{"formula": "4H-silicon carbide", "case": "arsenic replacing silicon next to chlorine replacing carbon (As_Si–Cl_C)", "xc": "HSE06 hybrid DFT", "binding energy (positive if they attract) (As_Si(+1) + Cl_C(+2) → As_Si–Cl_C(+3)) [eV]": -0.45, "binding energy (positive if they attract) (As_Si(+1) + Cl_C(+1) → As_Si–Cl_C(+2)) [eV]": 0.88, "binding energy (positive if they attract) (As_Si(+1) + Cl_C(0) → As_Si–Cl_C(+1)) [eV]": 1.11, "binding energy (positive if they attract) (As_Si(+1) + Cl_C(-1) → As_Si–Cl_C(0)) [eV]": 1.39, "binding energy (positive if they attract) (As_Si(+1) + Cl_C(-1) + e⁻ → As_Si–Cl_C(-1)) [eV]": 1.42}
{"formula": "Cu₂AgSbS₄", "sg": "I4̄2m", "xc": "r2SCAN meta-GGA", "calculated band gap [eV]": 0.0}
{"formula": "ordered ZnSn₀.₅Si₀.₅N₂", "sg": "Pmn2₁", "case": "praseodymium replacing zinc (Pr_Zn), in equilibrium with the phases into which the crystal would decompose", "xc": "r²SCAN with HSE06 band edges", "formation energy with Fermi level at valence band top (charge +1) [eV]": 0.85, "formation energy with Fermi level at valence band top (charge 0) [eV]": 3.37}
{"formula": "CaCuAuSi2", "sg": "I-4m2", "case": "(101) surface, ending in Ca over Au", "xc": "r2SCAN meta-GGA", "work function [eV]": 2.2}
{"formula": "C", "sg": "Fd-3m", "case": "O on C's site next to Sn on C's site", "xc": "r2SCAN meta-GGA", "binding energy (positive if they attract) (O_C(+2) + Sn_C(0) → O_C–Sn_C(+2)) [eV]": 2.72, "binding energy (positive if they attract) (O_C(+1) + Sn_C(0) → O_C–Sn_C(+1)) [eV]": 3.07, "binding energy (positive if they attract) (O_C(0) + Sn_C(0) → O_C–Sn_C(0)) [eV]": 3.45, "binding energy (positive if they attract) (O_C(-1) + Sn_C(0) → O_C–Sn_C(-1)) [eV]": 4.24, "binding energy (positive if they attract) (O_C(-2) + Sn_C(0) → O_C–Sn_C(-2)) [eV]": 5.03}
{"formula": "baddeleyite (zirconia)", "case": "carbon replacing oxygen next to fluorine replacing oxygen (C_O–F_O)", "xc": "HSE06 hybrid DFT", "remark": "C_O–F_O(+7) may not be converged; shallow levels aren't counted", "highest stable charge [e]": 7}
{"formula": "(100) NiSb₂O₄ surface", "sg": "P4₂/mbc", "case": "top layer SbO₂ (out of Sb₂O₂), then Sb (out of Sb₂O₂) and O, from the bulk band edges", "xc": "HSE06 hybrid DFT", "electron affinity [eV]": 4.2}
{"formula": "(101̄1) EuGe2-type strontium digermanide surface", "case": "top layer Ge, then Sr", "xc": "r2SCAN meta-GGA", "outer atoms move out from slab middle (Ge) [Å]": -0.14}
{"formula": "Sc2Fe3Si5", "sg": "P4/mnc", "case": "(101) surface, ending in ScSi over Si", "xc": "r2SCAN meta-GGA", "work function [eV]": 4.0}
{"formula": "Pb5Zr2Ti3O15", "sg": "Pmm2", "case": "(010) surface, ending in half a plane of PbO over ZrO2, PbO and TiO2", "xc": "r2SCAN meta-GGA", "surface energy [J/m²]": 0.9}
{"formula": "CaMgP₂O₇ (calcium magnesium pyrophosphate)", "sg": "P1̄", "case": "(101) surface plane, top layer 2 O, then Mg", "xc": "r2SCAN meta-GGA", "calculated gap at face [eV]": 5.69}
{"formula": "polar orthorhombic hafnium oxide", "sg": "Pca2₁", "case": "sulfur replacing oxygen (S_O), site 4a at 0.13 0.43 0.36, in the growth that favours it most", "xc": "r²SCAN with HSE06 band edges", "remark": "further charges may be stable", "formation energy with Fermi level in mid gap [eV]": 2.21}